{"formula": "bare Ru(0001)", "case": "surface Ru atom (bonded to 9 Ru, and to C of the adsorbate; level with the adsorbate-free surface's top heavy atom) beside intact adsorbed (benzene)(1,3-cyclohexadiene)ruthenium, coverage 0.99 per nm²", "xc": "PBEsol ΔSCF on r²SCAN+rVV10 geometries", "remark": "its lab check passed, but had no case like this; partly dissociated, with a bond stretched by over 18%; at best metastable, as a reacted form is lower", "core-level Ru 3d5/2 binding energy (from the Fermi level, calibrated to one measured line) [eV]": 279.70, "core-level Ru 3d5/2 binding-energy shift (relative to the substrate's own line) [eV]": -0.29}